Simulation summary

At the SevenNet-0 (machine-learned potential) level, ZnCd3Ge4N8 in P1 shows a transverse elastic wave velocity in the polycrystal of 3.179 km s⁻¹ and a Debye temperature (elastic) of 448.4 K. At the HISS level, a neutral Hf vacancy in HfCo5 in F-43m (24-atom cell) (remark: doubtful: the run may have ended in a false, metastable or unconverged electronic or spin state) shows a degree of spin polarisation around EF of 43.59 %, a total spin moment per cell of 36.26 μ_B and a maximum spin magnetic moment on a single atom of 2.325 μ_B. At the PBEsol level, a neutral vacancy on the Zr sublattice (V_Zr) (6-fold site) in Zr₄AuN₃ in P6₃/mmc (48-atom cell) shows a N(E) within ~0.4 eV of EF of 0.452 states/eV per atom. According to PBEsol+DMFT, a vanadium dopant on a Cd site in stannite-type Cu₂CdSiTe₄ (1 in 4) has a largest screened d-shell local moment in the paramagnetic phase of 3.385 μ_B and a maximum instantaneous local moment of a d shell of 3.538 μ_B. At the HSE06 level, a Ge dopant on a C site (Ge_C) in MgLa₂MnC in P4/mmm (1 in 6) shows a N(E) within ~0.4 eV of EF of 0.566 states/eV per atom, a degree of spin polarisation around EF of 9.28 %, a total spin moment per cell of 15.52 μ_B and a maximum spin magnetic moment on a single atom of 3.563 μ_B. At the PBEsol level, the (110) face of VW₂Ge₃Si₃ in I4mm (4.6 Å film) shows a surface energy per unit area of 2.01 J/m2. At the WC level, the (112̄0) face of Y₂PdSe in R3̄m (7.9 Å film) shows a N(E) within ~0.2 eV of EF of 0.412 states/eV per atom. At the HSE06 level, the (101) face of VMo₄Si₃ in I4/mcm (6.4 Å film) shows a computed energy band gap of 0.00 eV. According to HSE06, the (100) face of ordered Ta₀.₅Nb₁.₅C in Pmn2₁ (7.7 Å film) has a N(E) within ~0.2 eV of EF of 0.431 states/eV per atom. According to PET-OMat-S (machine-learned potential), SrPd2Al in R-3m (remark: without LO-TO splitting) has a highest optical phonon frequency at Γ of 280 cm⁻¹. At the r2SCAN level, a Lu dopant on an Y site (Lu_Y) (next to 2 As and 4 Se) in Y₄AsSe₃ in Pm3̄m (1 in 16) shows a N(E) within ~0.4 eV of EF of 0.418 states/eV per atom. According to AM05, La₂Zn₄Ge₂CN in C2/m has a computed energy band gap of 0.00 eV. At the rev-vdW-DF2 level, the (11-20) surface of Ti2CSb in R-3m (6.4 Å film) shows a N(E) within ~0.2 eV of EF of 0.665 states/eV per atom. According to r2SCAN, a neutral Cu vacancy in K2CuIrH6 in P-3m1 (60-atom cell) has an average outward breathing displacement of the defect's nearest neighbours of 0.004 Å and a maximum change in position of a host atom of 0.116 Å. According to r2SCAN, the (110) surface of Sr2MgAg in P4/mmm (8.3 Å film) has an average nearest-neighbor distance of 3.360 Å, a film thickness measured between the outermost atomic centers of 5.645 Å and a closest atom–atom distance of 3.205 Å. According to HISS+SOC, the (010) face of SrMg₂O₃ in Immm (8.3 Å film) has an electron affinity (EA) of 1.21 eV.